At the PBEsol level, Au$_{2}$GeO$_{3}$ (space group Cc, No. 9) (remark: doubtful: two programs disagree under PBEsol) shows a formation energy of -0.62 eV per atom.